Computed values

formula; system; method; length of the breaking Si–O bond [Å]; Mayer bond order (MBO) of the Si–O bond being broken; length of the breaking Al–C bond [Å]; Mayer bond order (MBO) of the Al–C bond being broken; bond-forming Si···C distance [Å]; Mayer's bond order for the nascent silicon-carbon bond
transition state for the gas-phase ligand-exchange reaction Si(OCH3)4 + Al(CH3)3 → Si(CH3)(OCH3)3 + Al(CH3O)(CH3)2; on the singlet surface; ωB97X-D3(BJ); 1.79; 0.72; 2.06; 0.69; 2.31; 0.48